DFT results

When Y6FeSb2 (P-62m) is calculated with DFT (r2SCAN), the bulk modulus K is 61 GPa.